Mg₃Mo₂O₉ in P2₁/m, no. 11 by DFT-r2SCAN -> EST (hole) 0.99 eV, self-trapped hole level depth 2.17 eV, STH level depth on oxygen 2.17 eV
NaCaBN₂ in I4̄m2, no. 119 by the study of doping limits (r2SCAN, against HSE06's band edges) -> EC − EF at the n-type doping limit 0.03 eV, EF − EV at the p-type doping limit 1.69 eV, larger of the doping-limit offsets EC − E_lim(n) and E_lim(p) − EV 1.69 eV
Sc4ZrN4 in R-3m by DFT-r2SCAN -> crystal density 4.62 g/cc, formation energy with respect to competing phases 47 meV/atom, cohesion energy 6.45 eV atom⁻¹, electronic density of states at the Fermi level N(EF) 0.38 per eV per atom
Y₃Sc₂Zr₃N₈ in R3̄m, no. 166 by DFT-r2SCAN -> atomic volume 12.8 Å^3/atom